Simulation summary

LAK predicts that Si2GeSn in Cm (remark: doubtful: so small a gap may close between the k-points) has a theoretical band-gap energy of 0.08 eV.

RPBE predicts that a (0001) thin film of Pt$_{2}$Ga$_{3}$ (thickness ~10 Å, Al replacing the outermost Ga atoms) has a theoretical band-gap energy of 0.00 eV.

PBE0@PBE gives ordered MgS$_{0.75}$Te$_{0.25}$ in Amm2, no. 38 a theoretical band-gap energy of 3.10 eV.

DFT (PBE) gives a tin atom occupying a gallium lattice site in In$_{2}$GaTe$_{3}$ in P-3m1, no. 164 (substitution level 1/4) (remark: doubtful) a unit cell dimension c of 10.76 Å.

DFT (PBE) predicts that the (1 1 0) surface plane of CrFeNiCu in P4mm, no. 99 (5.2 Å thick film) (remark: doubtful) has a theoretical band-gap energy of 0.00 eV.

DFT (PBEsol) predicts that Re7B3 in P63mc has a mean density of states in a window of roughly ±0.4 eV centred on E$_{F}$ of 0.508 states/eV per atom.

DFT (PBE) gives the (11-20) surface plane of In$_{3}$Al$_{2}$P$_{3}$As$_{2}$ in R3m, no. 160 (4.1 Å thick film) an E$_{vac}$ − E$_{CBM}$ of 3.61 eV.

In the lab, undoped ZrO2 (tetragonal, P42/nmc) shows a band gap of 5.8 eV. HSE06@PBE predicts that a hafnium atom occupying a zirconium lattice site in t-zirconia (substitution level 1/8) has a theoretical widest DOS gap near the Fermi level E$_{F}$ of 6.117 eV and a theoretical gap between the highest occupied and lowest unoccupied levels of 6.117 eV.

optB88-vdW gives Pb$_{3}$GeSSeTe$_{2}$ in Pmm2, no. 25 a theoretical band-gap energy of 0.61 eV.

r2SCAN meta-GGA gives L12 Pd$_{3}$Au an alloy formation energy referenced to the Fm-3m phases of palladium and gold of -72.68 meV per atom.

HSEsol gives a free-standing 2D crystal of SnSb$_{2}$Te$_{4}$ in R-3m, no. 166 (2 ML) a theoretical E$_{g}$^dir of 0.517 eV.

DFT (PBE) gives Ni8Ge5Si3 in Pm a formation energy from the elements of -0.37 eV/atom.

revPBE predicts that a sheet of 3R-TaS2 in R3m (1 layer) has a mean density of states in a window of roughly ±0.2 eV centred on E$_{F}$ of 0.728 states/eV per atom.

DFT (PBE) gives a nitrogen atom occupying an oxygen lattice site (next to 3 Cd and 3 Mg) in Mg$_{2}$CdO$_{3}$ in P-3m1, no. 164 (substitution level 1/12) an a of 3.117 Å, a unit cell dimension c of 7.852 Å, a mean distance between the dopant and its 6 nearest neighbours of 2.263 Å and a volumetric strain based on volume per atom of 0.722 %.

revPBE gives Ta substituting for Zr in rock-salt ZrC in Fm-3m (1 in 16) (remark: doubtful: it includes the strain energy of another functional's geometry) a substitution energy of 0.23 eV.

DFT (PBE) predicts that a neutral N interstitial in Pt3Fe in P4/mmm (32-atom cell, Pt-rich) has an E$_{f}$ of 2.89 eV.

r2SCAN meta-GGA gives a neutral sulfur antisite on the selenium site (site 2 of 2) in ordered CdS$_{0.5}$Se$_{0.5}$ in R3m, no. 160 (cell size N$_{atoms}$ = 32) a mean outward NN displacement Δr around the defect of -0.078 Å and a maximum change in position of a host atom of 0.091 Å.

DFT-LDA gives BaCaZr2O6 in I-42m an average volume per atom of 13.4 Å³ per atom.

DFT (PBE) gives a neutral missing calcium atom in ordered Sr$_{0.5}$Ca$_{0.5}$Br$_{2}$ in R-3m, no. 166 (supercell size: 24 atoms, reference: pure elements) an E$_{f}$ of 7.58 eV.

LAK gives a (110) thin film of lead selenide (thickness ~15 Å, Ge replacing the outermost Pb atoms) an E$_{vac}$ − E$_{CBM}$ of 4.95 eV.

MACE-MPA-0+D3(BJ) (machine-learned potential) predicts that a neutral copper interstitial in ordered InAs$_{0.5}$Sb$_{0.5}$ in P3m1, no. 156 (supercell size: 36 atoms, reference: pure elements) has an E$_{f}$ of 1.31 eV.

DFT (PBEsol) gives ZrWTi2C4 in R-3m an a of 3.108 Å, a unit cell dimension c of 30.52 Å, a crystal density of 8.171 g/cm³, a ⟨d$_{NN}$⟩ of 2.181 Å and a shortest interatomic distance of 2.162 Å.

DFT-LDA predicts that δ3-molybdenum mononitride has a mean density of states in a window of roughly ±0.4 eV centred on E$_{F}$ of 0.409 states/eV per atom.

DFT (PBEsol) predicts that the (110) surface of YAuPb in F-43m (14.3 Å film) has a ⟨d$_{NN}$⟩ of 2.884 Å, an extent of the slab's atomic coordinates along the surface normal of 12.55 Å and a shortest interatomic distance of 2.784 Å.